Relaxed structures from a DFT study of these cases:
- a Ga vacancy with added 3 H near the interface of Al2SiO5 on GaN(0001)
- a Ga vacancy near the interface of Al2SiO5 on GaN(0001)

They can include metastable forms and reference structures, such as a clean host or a free molecule. Learned potentials proposed many of the starting structures, and made any amorphous part.

A periodic cell (Al30Ga74H7N75O76Si15, charge +4, net moment 2 μB), relaxed in HSE06:
277
Lattice="11.4785 0 0 -0.4415 11.47 0 0.5053 -0.5656 23.5528" pbc="T T T"
N 8.133 5.524 0.048
N 7.288 8.617 0.01
N 3.618 0.93 0.072
N 0.503 1.672 0.102
N 2.719 3.955 0.102
N 10.328 7.832 0.07
N 1.033 10.129 0.075
N 9.426 10.878 0.09
Ga 8.499 0.71 0.53
Ga 5.421 1.471 0.514
N 4.992 6.288 0.468
Ga 3.597 7.588 0.506
Ga 7.602 3.726 0.584
Ga 4.521 4.423 0.569
Ga 9.92 6.004 0.638
Ga 6.823 6.847 0.559
Ga 5.903 9.84 0.578
Ga 2.836 10.581 0.65
Ga 2.273 2.189 0.731
Ga 10.737 3.004 0.707
Ga 1.453 5.295 0.654
Ga 0.61 8.334 0.695
Ga 8.99 9.087 0.713
Ga -0.293 11.382 0.746
Ga 4.994 6.306 2.432
N 8.499 0.687 2.509
N 5.425 1.443 2.503
N 7.62 3.737 2.548
N 5.869 9.888 2.537
N 10.718 2.986 2.643
N 4.525 4.444 2.597
N 1.453 5.297 2.611
N 9.862 6.033 2.595
N 6.833 6.835 2.6
N 3.592 7.612 2.572
N 0.578 8.331 2.628
N 8.993 9.111 2.633
N 2.779 10.626 2.604
N 2.315 2.196 2.656
N -0.315 11.38 2.666
Ga 6.741 0.191 3.187
Ga 3.67 0.933 3.228
Ga 8.937 2.462 3.203
Ga 5.861 3.216 3.202
Ga 2.765 3.997 3.233
Ga 8.091 5.509 3.194
Ga 7.202 8.636 3.178
Ga 4.106 9.352 3.212
Ga 9.383 10.901 3.243
Ga 0.554 1.697 3.282
Ga 11.174 4.77 3.256
Ga 1.897 7.063 3.274
Ga 10.292 7.816 3.255
Ga 1.024 10.111 3.272
H 4.672 6.185 4.397
N 7.178 8.651 5.128
N 6.737 0.187 5.157
N 3.644 0.93 5.199
N 0.544 1.69 5.231
N 8.938 2.457 5.17
N 5.851 3.21 5.172
N 2.738 3.985 5.2
N 11.15 4.766 5.214
N 8.05 5.51 5.178
N 1.872 7.062 5.231
N 10.266 7.818 5.22
N 4.087 9.357 5.189
N 0.995 10.107 5.231
N 9.379 10.891 5.198
N 4.908 6.263 5.376
Ga 6.739 6.853 5.556
Ga 8.495 0.68 5.821
Ga 5.407 1.429 5.814
Ga 2.308 2.196 5.834
Ga 10.701 2.974 5.815
Ga 7.611 3.714 5.799
Ga 4.499 4.412 5.828
Ga 1.438 5.275 5.841
Ga 9.816 6.033 5.82
Ga 8.943 9.108 5.812
Ga 5.841 9.887 5.805
Ga 2.755 10.624 5.849
Ga 11.583 -0.093 5.851
Ga 3.601 7.62 5.862
Ga 0.548 8.333 5.87
N 6.627 7.185 7.493
N 11.574 -0.1 7.823
N 8.499 0.646 7.795
N 5.377 1.428 7.781
N 2.293 2.189 7.812
N 10.711 2.973 7.781
N 7.625 3.626 7.77
N 4.461 4.343 7.761
N 1.44 5.285 7.807
N 9.803 6.017 7.788
N 3.573 7.648 7.798
N 0.552 8.325 7.847
N 8.961 9.109 7.786
N 5.808 9.939 7.775
N 2.728 10.609 7.83
H 4.798 5.245 8.091
H 4.297 7.023 8.135
N 6.448 6.22 8.281
Ga 6.716 0.213 8.42
Ga 3.619 0.914 8.43
Ga 0.527 1.68 8.422
Ga 8.981 2.401 8.403
Ga 5.842 3.177 8.403
Ga 2.703 3.97 8.437
Ga 11.166 4.748 8.405
Ga 10.255 7.809 8.426
Ga 7.188 8.798 8.418
Ga 8.17 5.308 8.464
Ga 1.872 7.051 8.481
Ga 4.079 9.384 8.472
Ga 0.967 10.12 8.498
Ga 9.385 10.871 8.464
N 7.124 8.55 10.326
N 6.7 0.185 10.393
N 3.608 0.895 10.411
N 0.492 1.68 10.392
N 8.969 2.455 10.377
N 5.804 3.237 10.352
N 2.738 3.991 10.39
N 11.185 4.757 10.37
N 8.103 5.47 10.377
N 1.962 7.049 10.441
N 10.298 7.789 10.38
N 4.088 9.289 10.417
N 0.928 10.143 10.515
N 9.303 10.836 10.455
O 4.933 6.238 10.787
Ga 2.264 2.188 10.922
Ga 7.596 3.693 10.874
Ga 9.855 6.022 10.947
Ga 6.759 6.75 10.872
Ga 8.455 0.696 11.009
Ga 5.355 1.434 10.969
Ga 10.715 2.999 11.023
Ga 1.454 5.282 11.017
Ga 0.581 8.306 11.009
Ga 5.832 9.859 11.011
Ga 11.468 -0.059 11.11
Ga 4.475 4.427 11.091
Ga 8.906 9.008 11.058
Ga 2.752 10.571 11.089
Ga 3.652 7.596 11.233
H 8.883 8.68 12.557
O 7.449 3.751 12.726
O 2.168 2.088 12.779
O 9.72 5.618 12.783
O 6.923 6.532 12.764
O 0.911 8.025 12.826
O 5.796 9.841 12.829
O 3.051 10.192 12.829
O 10.988 0.487 12.946
O 8.234 1.089 12.864
O 5.349 1.712 12.853
O 11.092 3.213 12.925
O 4.095 4.138 12.898
O 1.271 5.471 12.917
O 3.839 7.245 13.169
Al 6.973 2.198 13.44
Al 8.043 5.271 13.393
Al 11.186 4.889 13.505
Al 0.573 1.826 13.583
Al 3.748 2.03 13.669
Al 2.183 6.714 13.899
Al 5.641 7.082 13.894
Al 9.459 0.378 13.979
O 8.142 10.276 14.066
Si 0.329 8.675 14.21
Si 6.502 9.963 14.234
O 0.912 10.172 14.263
Si 2.552 10.566 14.3
Si 4.19 4.641 14.436
O 10.256 8.436 14.499
O 3.242 0.655 14.579
O 5.453 5.566 14.741
O 6.742 8.352 14.694
O 8.41 5.033 15.045
Al 8.653 8.836 14.977
O 7.112 2.417 15.095
O 4.009 3.132 15.103
O 2.912 5.464 15.088
O 1.096 7.536 15.155
O 0.678 1.8 15.273
O 11.097 5.262 15.253
O 5.926 10.901 15.37
O 9.595 0.835 15.597
O 3.155 9.835 15.605
Si 9.646 4.888 16.007
Al 1.05 0.763 16.563
Si 6.627 2.5 16.575
O 9.974 3.411 16.639
Al 11.543 6.798 16.562
O 8.657 9.306 16.576
O 5.254 1.629 16.831
Al 3.516 2.431 16.797
O 0.716 10.526 16.793
O 1.848 3.501 16.884
Al 6.13 -0.053 17.009
Al 2.779 5.074 16.961
O 9.725 6.207 16.994
O 2.705 0.906 17.225
Al 9.431 1.452 17.177
Al 2.762 10.565 17.16
O 6.695 3.916 17.263
Al 11.678 3.237 17.369
O 1.491 6.204 17.436
O 7.545 1.398 17.507
O 3.913 6.598 17.5
O 11.209 8.175 17.576
O 4.021 3.914 17.719
O 6.796 6.857 17.656
O 11.327 1.434 17.827
Si 0.474 9.486 18.017
Si 8.277 9.727 18.049
O 4.329 10.78 18.019
O 6.678 10.185 18.067
O 2.11 9.112 18.185
Al 8.483 6.742 18.288
Si 5.338 6.899 18.29
O 9.429 -0.237 18.363
Al 2.489 7.372 18.414
Al 5.552 4.055 18.559
O 11.296 4.159 18.792
O 9.199 2.533 19.021
O 8.534 8.41 18.952
O 4.858 8.204 19.118
Al 5.305 9.875 19.163
O 11.379 10.333 19.23
Al 10.852 0.262 19.277
O 8.817 5.261 19.257
O 5.393 5.625 19.372
Al 7.593 1.871 19.486
Si 9.839 4.048 19.456
O 6.189 2.894 19.68
O 2.235 6.943 20.023
O 7.269 0.351 20.266
O 10.727 0.982 20.932
O 5.431 9.998 20.964
O 10.296 3.744 21.067
Al 5.64 6.004 21.099
O 7.867 2.478 21.279
O 1.477 2.572 21.334
O 2.417 4.714 21.324
O 9.461 7.24 21.317
O 6.392 7.547 21.283
O 8.098 9.835 21.342
O 1.782 -0.362 21.37
O 2.976 9.07 21.381
O 4.65 2.51 21.459
Si 6.238 3.005 21.549
O 0.428 6.038 21.474
Si 2.429 6.346 21.499
O 0.297 8.636 21.461
Si 6.824 10.785 21.491
Al 0.554 4.218 21.609
O 4.109 6.695 21.616
Al 4.626 8.493 21.645
Al 9.554 2.204 21.669
O 6.372 4.604 21.656
Al 8.008 8.127 21.651
Al 0.88 1.008 21.799
Al 3.113 3.177 21.807
Si 10.948 7.302 21.868
Si 1.56 9.601 21.853
H 4.063 0.375 22.606
H 8.636 4.969 22.581
H 9.932 10.249 22.624
N 7.218 -0.363 23.264
N 6.373 2.662 23.415
N 2.329 6.524 23.385
N 9.509 1.935 23.504
N 11.719 4.163 23.522
N 4.669 8.779 23.53

A periodic cell (Al30Ga74H7N75O76Si15, charge +3, net moment 1 μB), relaxed in HSE06:
277
Lattice="11.4785 0 0 -0.4415 11.47 0 0.5053 -0.5656 23.5528" pbc="T T T"
N 8.131 5.517 0.045
N 7.286 8.604 0.013
N 3.622 0.924 0.069
N 0.503 1.662 0.095
N 2.718 3.945 0.092
N 10.324 7.827 0.073
N 1.035 10.124 0.073
N 9.423 10.864 0.099
Ga 8.499 0.702 0.536
Ga 5.426 1.461 0.521
N 4.986 6.279 0.463
Ga 3.595 7.582 0.512
Ga 7.603 3.721 0.589
Ga 4.521 4.412 0.566
Ga 1.454 5.286 0.649
Ga 9.917 5.995 0.642
Ga 6.819 6.836 0.572
Ga 5.909 9.823 0.6
Ga 2.275 2.182 0.731
Ga 10.737 2.994 0.705
Ga 0.609 8.329 0.693
Ga 8.98 9.074 0.734
Ga 2.84 10.576 0.654
Ga -0.294 11.374 0.748
Ga 4.978 6.288 2.436
N 8.501 0.68 2.51
N 5.435 1.43 2.505
N 7.624 3.734 2.548
N 10.721 2.975 2.636
N 4.527 4.424 2.581
N 1.46 5.289 2.598
N 9.862 6.026 2.595
N 6.823 6.816 2.593
N 3.591 7.609 2.566
N 0.582 8.328 2.621
N 5.885 9.861 2.56
N 2.787 10.621 2.603
N 2.319 2.188 2.651
N 8.976 9.094 2.654
N -0.313 11.371 2.665
Ga 6.747 0.174 3.201
Ga 3.677 0.929 3.236
Ga 8.939 2.457 3.208
Ga 5.865 3.209 3.213
Ga 2.774 3.991 3.242
Ga 11.182 4.761 3.249
Ga 8.085 5.51 3.217
Ga 7.195 8.585 3.243
Ga 4.11 9.346 3.22
Ga 9.383 10.891 3.249
Ga 0.56 1.69 3.285
Ga 1.897 7.054 3.269
Ga 10.298 7.81 3.257
Ga 1.031 10.107 3.275
H 4.943 6.241 4.436
N 6.747 0.163 5.166
N 3.658 0.931 5.199
N 0.559 1.688 5.228
N 8.947 2.451 5.17
N 5.862 3.209 5.166
N 2.756 3.986 5.191
N 11.178 4.753 5.196
N 8.084 5.507 5.184
N 1.88 7.055 5.214
N 10.29 7.822 5.21
N 7.189 8.58 5.208
N 4.099 9.353 5.186
N 1.012 10.11 5.227
N 9.388 10.887 5.198
N 4.966 6.275 5.444
Ga 8.502 0.676 5.828
Ga 5.423 1.431 5.825
Ga 2.326 2.205 5.847
Ga 10.712 2.971 5.813
Ga 7.618 3.716 5.799
Ga 1.461 5.266 5.844
Ga 9.862 6.028 5.801
Ga 6.787 6.791 5.801
Ga 3.61 7.607 5.842
Ga 8.965 9.104 5.821
Ga 5.857 9.858 5.826
Ga 11.596 -0.093 5.853
Ga 4.51 4.418 5.899
Ga 0.57 8.334 5.868
Ga 2.774 10.624 5.856
N 11.586 -0.092 7.819
N 8.502 0.669 7.795
N 5.411 1.406 7.785
N 2.297 2.193 7.815
N 10.71 2.978 7.772
N 7.615 3.718 7.765
N 4.501 4.394 7.772
N 1.468 5.281 7.802
N 9.902 6.036 7.755
N 6.92 6.876 7.77
N 3.547 7.663 7.769
N 0.577 8.346 7.836
N 8.999 9.126 7.78
N 5.854 9.851 7.79
N 2.757 10.612 7.832
H 4.235 6.989 8.09
H 5.343 5.694 8.295
Ga 6.73 0.169 8.417
Ga 3.636 0.928 8.422
Ga 0.534 1.692 8.415
Ga 8.959 2.45 8.389
Ga 5.809 3.215 8.383
Ga 2.793 3.997 8.418
Ga 11.204 4.743 8.397
Ga 8.208 5.439 8.36
Ga 10.292 7.829 8.412
Ga 7.257 8.699 8.432
Ga 1.873 7.052 8.472
Ga 4.095 9.361 8.478
Ga 0.987 10.134 8.494
Ga 9.393 10.888 8.462
N 5.987 6.467 8.671
N 8.084 5.501 10.281
N 6.699 0.179 10.389
N 3.606 0.902 10.406
N 0.479 1.686 10.385
N 8.956 2.475 10.361
N 5.793 3.237 10.35
N 2.718 3.985 10.39
N 11.176 4.766 10.362
N 1.94 7.061 10.437
N 10.293 7.801 10.361
N 7.147 8.577 10.352
N 4.087 9.281 10.425
N 9.304 10.854 10.446
N 0.928 10.153 10.511
Ga 6.658 6.745 10.716
Ga 7.584 3.734 10.819
Ga 2.25 2.189 10.909
Ga 9.825 6.033 10.9
Ga 8.451 0.712 10.989
Ga 5.36 1.436 10.955
Ga 10.703 3.01 11.007
Ga 1.448 5.287 11.003
O 4.847 6.207 10.985
Ga 0.564 8.316 11.003
Ga 5.841 9.854 11.008
Ga 11.463 -0.05 11.101
Ga 4.445 4.395 11.104
Ga 8.909 9.019 11.065
Ga 2.755 10.58 11.079
Ga 3.612 7.606 11.262
H 9.002 8.747 12.571
O 7.45 3.772 12.687
O 9.706 5.635 12.743
O 6.924 6.558 12.699
O 8.233 1.105 12.85
O 5.351 1.71 12.845
O 2.146 2.077 12.771
O 0.881 8.047 12.826
O 5.767 9.844 12.831
O 3.035 10.219 12.828
O 10.979 0.492 12.947
O 11.078 3.225 12.918
O 4.052 4.058 12.924
O 1.264 5.489 12.914
O 3.799 7.287 13.21
Al 8.022 5.307 13.344
Al 6.974 2.224 13.41
Al 11.168 4.91 13.472
Al 0.555 1.837 13.577
Al 3.744 2.069 13.647
Al 5.637 7.081 13.825
Al 2.174 6.722 13.912
Al 9.443 0.379 13.963
O 8.12 10.281 14.06
Si 0.32 8.695 14.213
Si 6.483 9.956 14.229
O 0.904 10.194 14.271
Si 2.545 10.598 14.297
Si 4.179 4.632 14.438
O 10.254 8.448 14.538
O 3.239 0.689 14.576
O 5.446 5.565 14.683
O 6.737 8.342 14.674
O 8.396 5.052 15.002
Al 8.633 8.835 14.963
O 7.091 2.417 15.076
O 4.013 3.134 15.129
O 2.905 5.46 15.094
O 11.079 5.274 15.228
O 1.09 7.552 15.158
O 0.65 1.813 15.276
O 5.912 10.88 15.38
O 9.581 0.825 15.586
O 3.142 9.864 15.604
Si 9.623 4.895 15.971
Al 1.028 0.751 16.547
Al 11.525 6.801 16.546
Si 6.607 2.491 16.557
O 9.946 3.414 16.601
O 8.624 9.3 16.568
O 5.239 1.615 16.833
Al 3.499 2.421 16.79
O 0.69 10.516 16.795
O 1.836 3.496 16.865
Al 6.109 -0.063 17.009
Al 2.763 5.063 16.958
O 9.703 6.206 16.972
O 2.68 0.899 17.224
Al 9.412 1.446 17.162
O 6.665 3.907 17.247
Al 2.744 10.564 17.164
Al 11.656 3.225 17.311
O 1.473 6.199 17.425
O 7.531 1.394 17.495
O 3.898 6.586 17.505
O 11.194 8.161 17.588
O 3.995 3.898 17.738
O 6.781 6.846 17.651
O 11.304 1.427 17.808
Si 0.455 9.478 18.02
Si 8.258 9.72 18.043
O 4.31 10.774 18.029
O 6.661 10.184 18.076
O 2.093 9.105 18.184
Al 8.472 6.734 18.274
Si 5.325 6.887 18.288
O 9.413 -0.246 18.357
Al 2.467 7.361 18.408
Al 5.535 4.041 18.556
O 11.283 4.147 18.744
O 8.52 8.401 18.942
O 9.191 2.526 19
O 4.853 8.194 19.118
O 8.816 5.255 19.243
Al 5.29 9.865 19.166
O 11.363 10.33 19.231
Al 10.837 0.262 19.265
Si 9.839 4.04 19.431
O 5.386 5.613 19.37
Al 7.59 1.864 19.48
O 6.186 2.884 19.674
O 2.225 6.938 20.021
O 7.275 0.351 20.28
O 10.724 0.979 20.923
O 10.305 3.736 21.041
O 5.43 9.993 20.964
Al 5.636 5.997 21.097
O 7.873 2.487 21.267
O 1.476 2.564 21.327
O 2.413 4.709 21.318
O 9.459 7.237 21.316
O 6.389 7.54 21.283
O 8.095 9.823 21.342
O 1.781 -0.37 21.363
O 2.979 9.066 21.381
O 4.649 2.505 21.453
Si 6.239 2.999 21.547
O 0.421 6.032 21.473
Si 2.426 6.341 21.497
O 0.299 8.628 21.462
Si 6.825 10.776 21.497
Al 0.552 4.212 21.608
O 4.105 6.69 21.608
Al 9.555 2.204 21.665
O 6.37 4.597 21.651
Al 8.005 8.117 21.66
Al 4.629 8.487 21.651
Al 0.878 0.999 21.793
Al 3.112 3.171 21.801
Si 10.945 7.297 21.873
Si 1.562 9.595 21.854
H 4.07 0.369 22.604
H 8.63 4.964 22.578
H 9.928 10.227 22.635
N 7.22 -0.376 23.27
N 6.376 2.651 23.408
N 2.327 6.519 23.378
N 9.509 1.927 23.498
N 11.716 4.155 23.517
N 4.673 8.773 23.535

A periodic cell (Al30Ga74H7N75O76Si15, charge +3, net moment 1 μB), relaxed in HSE06:
277
Lattice="11.4785 0 0 -0.4415 11.47 0 0.5053 -0.5656 23.5528" pbc="T T T"
N 8.132 5.502 0.04
N 7.283 8.594 0.014
N 3.618 0.907 0.072
N 0.502 1.645 0.099
N 2.717 3.931 0.094
N 10.321 7.815 0.072
N 1.029 10.109 0.08
N 9.42 10.848 0.099
Ga 8.499 0.688 0.532
Ga 5.422 1.448 0.518
N 4.986 6.262 0.463
Ga 3.593 7.565 0.518
Ga 7.605 3.703 0.58
Ga 4.522 4.395 0.559
Ga 1.452 5.275 0.649
Ga 9.918 5.983 0.638
Ga 6.821 6.823 0.567
Ga 5.903 9.809 0.604
Ga 2.272 2.167 0.731
Ga 10.737 2.98 0.702
Ga 0.605 8.312 0.7
Ga 8.977 9.06 0.738
Ga 2.834 10.559 0.658
Ga -0.3 11.359 0.754
Ga 4.988 6.265 2.434
N 8.497 0.658 2.508
N 5.427 1.412 2.504
N 7.623 3.707 2.538
N 10.719 2.959 2.634
N 4.525 4.404 2.581
N 1.458 5.275 2.602
N 9.864 6.01 2.588
N 6.828 6.799 2.588
N 3.594 7.587 2.577
N 0.574 8.309 2.631
N 5.874 9.848 2.563
N 2.777 10.603 2.609
N 2.313 2.17 2.654
N 8.968 9.076 2.658
N -0.325 11.352 2.673
Ga 6.742 0.16 3.2
Ga 3.671 0.91 3.236
Ga 8.939 2.432 3.203
Ga 5.865 3.188 3.202
Ga 2.768 3.973 3.233
Ga 11.177 4.744 3.249
Ga 8.09 5.482 3.202
Ga 7.184 8.572 3.244
Ga 4.103 9.329 3.23
Ga 0.552 1.671 3.286
Ga 1.896 7.041 3.28
Ga 10.286 7.793 3.267
Ga 1.021 10.089 3.282
Ga 9.372 10.867 3.263
H 4.786 6.325 4.411
N 6.735 0.162 5.165
N 3.647 0.917 5.203
N 0.55 1.664 5.231
N 8.95 2.414 5.163
N 5.853 3.194 5.165
N 2.753 3.971 5.195
N 11.174 4.732 5.195
N 8.085 5.462 5.151
N 1.869 7.05 5.231
N 10.261 7.804 5.223
N 7.15 8.574 5.207
N 4.08 9.35 5.198
N 0.994 10.093 5.234
N 9.367 10.853 5.217
N 4.926 6.282 5.408
Ga 8.489 0.651 5.844
Ga 5.411 1.416 5.827
Ga 2.313 2.187 5.837
Ga 10.706 2.95 5.815
Ga 7.625 3.68 5.788
Ga 4.516 4.43 5.811
Ga 1.45 5.257 5.84
Ga 9.844 6.002 5.805
Ga 6.783 6.763 5.756
Ga 5.835 9.864 5.838
Ga 11.575 -0.116 5.862
Ga 3.594 7.617 5.883
Ga 0.541 8.32 5.878
Ga 8.917 9.07 5.854
Ga 2.751 10.615 5.866
N 6.872 6.403 7.618
N 7.644 3.567 7.744
N 11.558 -0.115 7.83
N 8.486 0.62 7.818
N 5.372 1.441 7.793
N 2.296 2.2 7.81
N 10.718 2.951 7.776
N 4.498 4.389 7.757
N 1.469 5.275 7.798
N 9.896 5.987 7.752
N 3.551 7.675 7.807
N 0.537 8.331 7.845
N 8.889 9.062 7.818
N 5.782 9.966 7.792
N 2.715 10.624 7.844
H 4.787 5.312 8.068
H 4.354 7.14 8.15
Ga 8.203 5.299 8.329
Ga 3.614 0.928 8.438
Ga 0.529 1.668 8.426
Ga 8.988 2.378 8.41
Ga 5.86 3.195 8.393
Ga 2.735 3.979 8.436
Ga 11.199 4.726 8.399
Ga 10.235 7.789 8.417
Ga 6.697 0.216 8.462
Ga 1.862 7.052 8.473
Ga 4.07 9.398 8.498
Ga 0.959 10.117 8.51
Ga 9.366 10.835 8.48
N 6.29 7.111 8.589
Ga 7.111 8.829 8.561
N 8.088 5.469 10.24
N 5.793 3.251 10.342
N 3.592 0.924 10.41
N 0.487 1.695 10.397
N 8.955 2.463 10.38
N 2.727 4 10.388
N 11.176 4.757 10.361
N 1.92 7.06 10.424
N 10.28 7.794 10.362
N 6.665 0.182 10.468
N 7.182 8.712 10.497
N 4.074 9.306 10.454
N 0.924 10.155 10.535
N 9.318 10.88 10.455
Ga 6.707 6.804 10.573
Ga 7.589 3.737 10.832
O 4.87 6.23 10.821
Ga 2.248 2.209 10.934
Ga 9.808 6.022 10.879
Ga 8.446 0.707 11.01
Ga 5.336 1.464 10.981
Ga 10.698 3.01 11.02
Ga 1.437 5.293 11.004
Ga 0.548 8.311 11.007
Ga 11.465 -0.035 11.123
Ga 4.465 4.439 11.087
Ga 8.954 9.057 11.127
Ga 5.8 9.855 11.141
Ga 2.741 10.604 11.099
Ga 3.611 7.588 11.206
O 6.955 6.624 12.607
H 9.283 8.871 12.608
O 7.433 3.801 12.693
O 9.687 5.653 12.726
O 2.14 2.127 12.799
O 0.929 8.097 12.829
O 8.218 1.106 12.868
O 5.346 1.749 12.864
O 11.069 3.246 12.931
O 4.067 4.115 12.902
O 1.244 5.516 12.903
O 3.158 10.468 12.855
O 10.975 0.517 12.973
O 5.729 9.406 12.984
O 3.774 7.295 13.116
Al 7.984 5.363 13.33
Al 6.977 2.252 13.421
Al 11.147 4.941 13.46
Al 0.544 1.868 13.608
Al 3.753 2.169 13.661
Al 5.688 7.253 13.697
Al 2.182 6.753 13.875
Al 9.427 0.382 13.979
O 8.121 10.262 14.04
Si 0.394 8.755 14.225
O 0.982 10.259 14.242
Si 6.527 9.848 14.316
Si 2.599 10.732 14.325
Si 4.239 4.737 14.404
O 5.485 5.709 14.574
O 10.335 8.508 14.584
O 3.224 0.833 14.667
O 6.896 8.283 14.804
O 8.39 5.093 14.981
Al 8.709 8.851 15.014
O 7.119 2.419 15.086
O 4.101 3.239 15.121
O 2.944 5.52 15.066
O 11.079 5.315 15.216
O 1.149 7.597 15.159
O 0.599 1.839 15.32
O 5.924 10.84 15.384
O 9.553 0.81 15.607
O 3.189 9.971 15.616
Si 9.612 4.926 15.952
Al 11.546 6.813 16.522
Al 1.023 0.74 16.561
Si 6.591 2.489 16.551
O 9.932 3.434 16.551
O 8.718 9.399 16.592
Al 3.494 2.422 16.742
O 5.225 1.601 16.79
O 1.853 3.512 16.775
O 0.689 10.502 16.77
Al 2.782 5.068 16.926
Al 6.12 -0.065 17.012
O 9.701 6.234 16.955
Al 9.398 1.44 17.184
Al 11.662 3.211 17.196
O 6.64 3.901 17.246
Al 2.763 10.595 17.198
O 2.662 0.912 17.264
O 1.491 6.2 17.402
O 7.501 1.38 17.5
O 3.914 6.585 17.502
O 11.222 8.147 17.601
O 3.975 3.881 17.745
O 6.797 6.84 17.677
O 11.296 1.421 17.797
Si 0.469 9.477 18.009
Si 8.28 9.738 18.065
O 6.673 10.168 18.072
O 4.33 10.793 18.057
O 2.111 9.114 18.177
Al 8.49 6.733 18.278
Si 5.335 6.883 18.296
O 9.395 -0.217 18.413
Al 2.474 7.358 18.397
Al 5.514 4.029 18.56
O 11.298 4.109 18.665
O 8.54 8.404 18.939
O 9.185 2.516 18.964
O 4.859 8.193 19.121
O 8.852 5.246 19.224
Al 5.308 9.863 19.177
O 11.377 10.342 19.213
Al 10.854 0.277 19.262
Si 9.871 4.022 19.382
O 5.38 5.603 19.374
Al 7.589 1.849 19.476
O 6.191 2.879 19.674
O 2.23 6.927 20.011
O 7.238 0.344 20.285
O 10.736 0.976 20.924
O 10.333 3.718 20.998
O 5.422 9.977 20.979
Al 5.638 5.983 21.098
O 7.887 2.476 21.255
O 1.485 2.551 21.333
O 2.411 4.7 21.319
O 9.454 7.227 21.317
O 6.388 7.527 21.287
O 8.086 9.817 21.339
O 1.787 -0.385 21.368
O 2.97 9.037 21.393
O 4.653 2.506 21.451
Si 6.247 2.99 21.537
O 0.424 6.026 21.471
Si 2.425 6.334 21.49
O 0.289 8.623 21.462
Si 6.814 10.768 21.503
Al 0.56 4.202 21.604
O 4.105 6.674 21.61
Al 9.57 2.204 21.656
O 6.384 4.588 21.651
Al 8.001 8.111 21.662
Al 4.625 8.47 21.655
Al 0.886 0.987 21.796
Al 3.115 3.163 21.8
Si 10.941 7.287 21.871
Si 1.557 9.579 21.86
H 4.063 0.348 22.606
H 8.628 4.952 22.573
H 9.93 10.211 22.635
N 7.217 -0.389 23.275
N 6.378 2.635 23.401
N 2.326 6.507 23.382
N 9.512 1.915 23.49
N 11.715 4.141 23.512
N 4.669 8.756 23.54
